crystal & space group & theory & remark & result \\
\hline
PbZrO4 & P2/c & r²SCAN & - & hole self-trapping energy 0.498 eV; depth of the self-trapped hole's level 1.42 eV \\
AgZn2InTe4 (silver zinc indium telluride) & I-4 & r2SCAN+rVV10 & no self-trapped carrier was found & hole self-trapping energy 0.00 eV \\
PaSbO5 & Cmce & r²SCAN & - & hole self-trapping energy 0.79 eV; depth of the self-trapped hole's level 1.90 eV \\
SrMg2P2O8 & P21/c & r²SCAN & - & hole self-trapping energy 1.179 eV; depth of the self-trapped hole's level 2.75 eV \\
AlSrSiN3 & Pmn21 & r2SCAN+rVV10 & - & hole self-trapping energy 0.21 eV; depth of the self-trapped hole's level 0.69 eV \\
schiavinatoite (NbBO4) & - & r²SCAN & no self-trapped carrier was found & hole self-trapping energy 0.00 eV \\
InGa3O6 (indium gallium oxide) & Cm & r²SCAN & - & hole self-trapping energy 0.67 eV; depth of the self-trapped hole's level 1.74 eV \\
InCuTeS & I212121 & r2SCAN+rVV10 & no self-trapped carrier was found & hole self-trapping energy 0.00 eV \\
Ba3P2Se4O4 & P-1 & r²SCAN & - & hole self-trapping energy 0.10 eV; depth of the self-trapped hole's level 0.89 eV \\
CdCu2SiSe3S & Cm & r²SCAN & no self-trapped carrier was found & hole self-trapping energy 0.00 eV \\
ZrSiO4 & I41/amd & r²SCAN & - & hole self-trapping energy 0.32 eV; hole hopping barrier 0.12 eV \\
MgZrO3 (magnesium zirconium oxide) & R-3 & r²SCAN & - & hole self-trapping energy 0.75 eV; depth of the self-trapped hole's level 2.03 eV; depth of the level of a hole self-trapped on O 2.03 eV \\
YWB4 (yttrium tungsten boride) & Pbam & r²SCAN & no self-trapped carrier was found & hole self-trapping energy 0.00 eV \\
Zn3Te2Se & Imm2 & r²SCAN & no self-trapped carrier was found & hole self-trapping energy 0.00 eV \\
CuMg2InSe4 (copper magnesium indium selenide) & Cm & r²SCAN & no self-trapped carrier was found & hole self-trapping energy 0.00 eV \\
Ga2SiS & I-42d & r²SCAN & no self-trapped carrier was found & hole self-trapping energy 0.00 eV \\
MgZn2S3 (magnesium zinc sulfide) & Cmc21 & r2SCAN+rVV10 & no self-trapped carrier was found & hole self-trapping energy 0.00 eV \\
Cu2BeSnTe4 & I-4 & r²SCAN & no self-trapped carrier was found & hole self-trapping energy 0.00 eV \\
Ca2As2O7 & P-1 & r²SCAN & - & hole self-trapping energy 1.068 eV; depth of the self-trapped hole's level 2.33 eV \\
CdZn2O3 (cadmium zinc oxide) & Cmc21 & r²SCAN & no self-trapped carrier was found & hole self-trapping energy 0.00 eV \\
Al4C2SeS & I-4 & r²SCAN & no self-trapped carrier was found & hole self-trapping energy 0.00 eV \\
GaAl2Te3 (gallium aluminum telluride) & C2/m & r2SCAN+rVV10 & no self-trapped carrier was found & hole self-trapping energy 0.00 eV \\
NaCu2NbS4 (sodium copper niobium sulfide) & Ama2 & r²SCAN & no self-trapped carrier was found & hole self-trapping energy 0.00 eV \\
X2-Y2SiO5 & C2/c & r²SCAN & - & hole self-trapping energy 0.977 eV; depth of the self-trapped hole's level 2.51 eV \\